Simulation summary

A surface F atom (bonded to Hf; 0.5 Å below the adsorbate-free surface's top heavy atom) beside intact adsorbed CF3COOH on monoclinic HfO2 (-111) surface after fluorination (18.3 × 10¹⁴ F atoms/cm²) (coverage 0.76 per nm²) was studied in r2SCAN+rVV10 (remark: the surface is metastable, as it has a lower form; a bond of the surface opens), where its F-Hf bond distance equals 1.91 Å.
the polar Pca2₁ phase of Hf0.5Zr0.5O2 with 6.25 cat.% Mg and compensating vacancies on 3.12% of O sites ((111) film at -2% biaxial strain, one quasi-random Hf15Zr15Mg2O62 cell, single domain, axis 1 the long one and 3 along the polarization as counted from fluorite) was studied in DFT-PBEsol (remark: not checked against measurements), where its piezoelectric stress coefficient e33 equals -1.20 C/m², its piezoelectric stress coefficient e31 equals -0.35 C/m², its piezoelectric stress coefficient e32 equals -1.22 C/m², its piezoelectric stress coefficient e15 equals 0.01 C/m² and its piezoelectric stress coefficient e24 equals 0.79 C/m².
Within rev-vdW-DF2, the reaction SiH3Cl* → SiH3* + Cl* on Si-terminated TaSi2(10-12) precovered with 7.9 CH3 per nm² (1.53 nm² cell) (remark: not checked against measurements; the surface itself rearranges; an adsorbed state may be short-lived; it may split as it lands; the layer has a lower arrangement that the search missed) is found to have an energy change of the surface reaction, each species adsorbed on its own of -0.75 eV.
The band of the symmetric Pt-C stretch of CH3 bonded to Pt (one mode per cell) at the reacting site after the step Pt(MeCp)Me3 → C9H15Pt* + H* (Pt(MeCp)Me3 dissociates at a C-H bond of the ring's methyl) on clean Ru(0001) (1.0 nm² cell) was studied in r2SCAN+rVV10 (remark: such values missed their lab check in r2SCAN+rVV10; the product may have lower forms), where its ω_harm equals 576 cm⁻¹ and its harmonic frequency with H replaced by D equals 527 cm⁻¹.
Within ωB97X-D3(BJ), Al(CH3)2Cl + CH3C(O)OH → Al(CH3C(O)O)(CH3)Cl + CH4 (protonolysis, gas phase) is found to have an Al–O internuclear separation for the new bond in the first-listed product of 1.90 Å, a Mayer bond order of the first product's new aluminum–oxygen bond of 1.29, a first product's Hirshfeld charge on aluminum of 0.53 e, a H–C internuclear separation for the new bond in the second-listed product of 1.10 Å and a Mayer bond index for the H-C bond formed in the second product of 1.00.
Within r2SCAN with HSE06 band edges, the Si_O defect in MgAl2O4 spinel (space group Fd-3m) (remark: an unsure finite-size correction) is found to have a ZPL energy for hole capture by the +3 charge state of 3.99 eV, a reorganisation energy λ for hole capture by a centre of charge +3 of 1.98 eV, an average phonon energy ⟨ħω⟩ for hole trapping at a defect of charge +3 of 61 meV, a lower bound on the Huang–Rhys factor S for hole capture in charge state +3 of 32.5, a classical nonradiative hole-trapping barrier (defect charge +3 before capture) of 0.51 eV and a full width at half maximum of the emission band at 300 K for hole capture at charge +3 of 0.90 eV.
A Si dangling bond (backed by three Si, a centre of the Pb family) near the interface of SiO2/Si(001) (0.9 Å into the Si from interface 1, total charge -1, reaction: Si-H + H in a bond of the channel → bare Si + H2) was studied in DFT (r2SCAN) (remark: one path at one site in one model; the bonds that change differ from those named; the same calculation in HSE06 missed its lab check), where its energy of the transition state relative to the neutral dangling bond alone, H2 in the gas and an electron at the conduction edge of Si equals 0.50 eV and its energy of the final state relative to the neutral dangling bond alone, H2 in the gas and an electron at the conduction edge of Si equals -0.01 eV.
the gas-phase abstraction Ru(MeCp)2 + Cl → Ru(cyclo[C(CH2)CHCHCHCH])(MeCp) + HCl was studied in collision theory for hard spheres 5 Å across (remark: not checked against measurements; no saddle was found, and the real rate may be far lower), where its upper bound on log10 k_HPL at 100 °C (k in cm³/molecule/s) equals -9.4, its upper bound on log10 k_HPL at 200 °C (k in cm³/molecule/s) equals -9.4, its upper bound on log10 k_HPL at 300 °C (k in cm³/molecule/s) equals -9.3 and its upper bound on log10 k_HPL at 400 °C (k in cm³/molecule/s) equals -9.3.
A Ga atom (with a share of the trapped electrons; neighbours O at 1.87, 1.89 and 1.95 Å; nearest metal Ga at 2.43 Å; 1.6 Å from the defect) at an O vacancy holding one H (charge -1; as H on metal; the missing O was bonded to 3 Ga and 1 Zn; nearest metals Ga at 1.6 Å, Ga at 1.7 Å, Ga at 2.3 Å, Zn at 2.6 Å and Ga at 3.4 Å) in a-GaZnO (Ga:Zn = 5:1) was studied in HSE06 on r2SCAN geometries (remark: such values missed their lab check; a learned potential made the glass; metals trap two of the electrons), where its quadrupole interaction constant C_Q of the ⁷¹Ga nucleus equals 28.1 MHz and its EFG tensor asymmetry equals 0.48.
Within r2SCAN+rVV10//rev-vdW-DF2, the reaction CpZrCl3* + Al(CH3)2Cl* → CpZrCl2* + Al(CH3)2Cl2* on the Al-terminated ZrAl3(110) surface (D0_23 structure) (remark: the same calculation in rev-vdW-DF2 missed its lab check; further bonds break past the saddle) is found to have an activation energy relative to the separately adsorbed reactants of 0.99 eV.
A surface O atom (bonded to H and Si, and to Hf of the adsorbate; 0.1 Å above the adsorbate-free surface's top heavy atom) beside the adsorbed product of the step O-Hf(NEtMe)3* + HCOOH → O-Hf(NEtMe)2(O2CH)* + HNEtMe (earlier: Hf(NEtMe)4 binds at O-H and loses NEtMe as HNEtMe) on α-cristobalite SiO2(101) with 4.9 Q³ silanols/nm² (coverage 0.61 per nm²) was studied in HSE06 ΔSCF on r2SCAN+rVV10 geometries (remark: its lab check passed, but had no case like this; the product may have lower forms), where its O 1s binding energy (referenced to the vacuum level of the adsorbate-free surface, calibrated to one measured line) equals 539.58 eV and its O 1s CLS relative to the substrate component equals 1.63 eV.
As on Cd's site in Mg3CdTe4 (space group P-43m) (an ordered alloy) was studied in hybrid DFT (HSE06), where its d_min(As–Te), q = +1 equals 2.76 Å, its off-center displacement of As (charge state +1) equals 0.01 Å, its d_min(As–Te), q = 0 equals 2.78 Å, its off-center displacement of As (charge state 0) equals 0.65 Å, its d_min(As–Te), q = -1 equals 2.80 Å and its off-center displacement of As (charge state -1) equals 1.15 Å.
An ordered monolayer of the phosphonic acid C18H39O3P (R-PO(OH)2 → RPO3* + H2, R = octadecyl) on clean Ni(111) was studied in rev-vdW-DF2 (remark: this kind of calculation missed its lab check), where its optimal packing density among 3.21, 3.85 and 4.81 (lowest energy per molecule) equals 3.21 molecules/nm².
The band of the bend of CH bonded to two C and N (the higher in wavenumber of 2 such; 2 modes per cell) at the reacting site after the step SiH3(NiPr2) → SiH3* + NiPr2* on clean Mo(110) (1.1 nm² cell) was studied in r2SCAN+rVV10 (remark: not checked against measurements; the product may have lower forms), where its per-cell infrared absorption intensity for light polarized normal to the surface equals 8.6 km/mol.
Within HSE06-D3(BJ)//r2SCAN+rVV10, the reaction GeH4(g) + NH2* → NH(GeH3)* + H2(g) (exchange with a surface group; the two bonds swap partners) at a surface Ga atom on otherwise H-terminated GaN(0001) (H on three top atoms in four, a neighbouring Ga bears H, 1.05 nm² cell) (remark: not checked against measurements; the surface rearranged as it relaxed) is found to have a barrier height with respect to an intermediate of 1.41 eV, a ΔE‡ measured from the infinitely separated reactants of -0.05 eV and an E_b,rev from an intermediate state of 1.18 eV.
Within r2SCAN on HSE06 geometries, the As_Ga defect in monoclinic Ga2O3 (charge +1, spin 1/2, on the Ga site with 4 O at a mean 1.84 Å, about Cs symmetry, nucleus: Ga with 6 O at 1.93 to 2.07 Å, 3.35 Å from the atom with the most spin, mean of 2 alike) (remark: this charge is never the stable one; the isotropic part lacks core polarization; in a test radical the isotropic part was over 25% off the all-electron value) is found to have an A_iso(⁶⁹Ga) of 45.2 MHz and a ⁶⁹Ga anisotropic hyperfine parameter b (A∥ = a + 2b) of 2.73 MHz.
Within optB88-vdW on rev-vdW-DF2 geometries, an ordered monolayer of C6H6O (R-OH → RO* + ½ H2, R = phenyl) on bare RuAl(110) (remark: not checked against measurements; r2SCAN+rVV10's magnetism here may be an artefact; a small difference, which magnifies errors; at one density or more, a ring has leant over, and binds through its carbons) is found to have a ΔE per added molecule (3.19 → 3.99 molecules/nm², ΔE < 0 favorable) of -1.0 eV.
Within r2SCAN+rVV10, the reaction GeCl2(g) + H* → GeHCl2* (insertion in a surface bond) at a surface Si atom on H-covered Si(111) (1.15 nm² cell) is found to have a bond distance of the new Ge-Si bond in the product state of 2.39 Å and a bond distance of the new Ge-H bond in the product state of 1.53 Å.
The (O_As + Se_As) complex in zinc blende GaAs (charge +1, spin 1/2, about Cs symmetry, nucleus: As with 4 Ga at 2.44 to 2.46 Å, 2.46 Å from the atom with the most spin, mean of 2 alike) was studied in PBEsol on HSE06 geometries (remark: this charge is never the stable one; the isotropic part lacks core polarization; in a test radical the isotropic part was over 25% off the all-electron value), where its A_iso(⁷⁵As) equals 88.3 MHz and its axial hyperfine interaction parameter b for ⁷⁵As (where A∥ = a + 2b) equals 24.1 MHz.
(Be, Ge) co-doped layered hexagonal AlN with 8.33% Be and 8.33% Ge on the cation sites, layers held flat (stress-free, one quasi-random Al40Be4Ge4N48 cell) was studied in r2SCAN+rVV10, where its mean net Bader charge of Al equals 2.53 e, its mean net Bader charge of Be equals 1.75 e, its mean net Bader charge of Ge equals 2.18 e and its mean net Bader charge of N equals -2.43 e.
N on O's site next to Zn on Sn's site in rutile SnO2 (space group P42/mnm) (charge -2, spin 1/2, about C2v symmetry, nucleus: O with 2 Sn at 1.98 to 2.00 Å and 1 Zn at 2.14 Å, 2.95 Å from the atom with the most spin, mean of 4 alike) was studied in DD-PBE0 on HSE06 geometries (remark: the sign means little, as η is near 1), where its nuclear quadrupole coupling constant of ¹⁷O equals 5.84 MHz.
The reaction O-H* + SnI4 → O-SnI3* + HI (first ligand exchange) on hydroxylated bixbyite In2O3(111) with 3.4 bridging OH/nm² (1.78 nm² cell) was studied in transition-state theory on r2SCAN+rVV10 (remark: this method missed its lab check on barriers; a lower path may exist; the products lie above the transition state; the saddle may be that of another motion), where its log rate (base 10, s⁻¹ per free site) with the gas at 1 Torr as the initial state, at 400 °C equals 2.4, its log10 k_ads→TS (k in s⁻¹) at 100 °C equals -5.7, its log10 k_ads→TS (k in s⁻¹) at 200 °C equals -1.5, its log10 k_ads→TS (k in s⁻¹) at 300 °C equals 1.2 and its log10 k_ads→TS (k in s⁻¹) at 400 °C equals 3.1.
Within HSE06 on r2SCAN geometries, an In atom (bonded to 6 O; 3.62 Å from the defect) at interstitial H (charge -1; as H on metal; nearest metals Ga at 1.6 Å, In at 2.0 Å, In at 3.3 Å, Ga at 3.4 Å and Ga at 3.5 Å) in a-InGaO (In:Ga = 1:5) (remark: such values missed their lab check, which had only other elements; a learned potential made the glass; usually not the lowest form at this charge) is found to have a C_Q (e²qQ/h) of ¹¹⁵In of 129 MHz.
Ga on Al's site next to Si on Al's site in α-Al2O3 (space group R-3c) (charge 0, spin 1/2, about C3 symmetry, nucleus: O with 4 Al at 1.86 to 2.00 Å, 3.09 Å from the atom with the most spin, mean of 3 alike) was studied in hybrid DFT (HSE06) (remark: this charge is never the stable one), where its N_p↑ − N_p↓ in the atom's PAW sphere equals 0.001 electrons.